Computed values

monoclinic YLaO4 [Cm, no. 8], in the LuYO4 lattice
functional: OFR2
calculated minimum direct band gap: 3.895 eV

AgAl3As2Te2 [P-4m2]
functional: HSE06 hybrid DFT
calculated minimum direct band gap: 1.695 eV